DFT results

- gaseous WCl5(OiPr), name: pentachloro(isopropoxo)tungsten: B2GP-PLYP-D3(BJ)//ωB97X-D3(BJ) (remark: not checked against measurements; the ion is at best metastable) adiabatic ionization energy (AIE) 9.54 eV
- gaseous WF5(NHMe), name: pentafluoro(methylamido)tungsten: B2GP-PLYP-D3(BJ)//ωB97X-D3(BJ) (remark: not checked against measurements; the ion is at best metastable) adiabatic ionization energy (AIE) 9.67 eV
- gaseous Re(OH)4, name: tetrahydroxorhenium: ωB97M-V//ωB97X-D3(BJ) (remark: not checked against measurements) adiabatic ionization energy (AIE) 7.22 eV, vertical electron affinity 1.10 eV
- gaseous (CH3)2NCHCH2N(CH3)2: ωB97M-V//ωB97X-D3(BJ) (remark: not checked against measurements) adiabatic ionization energy (AIE) 5.12 eV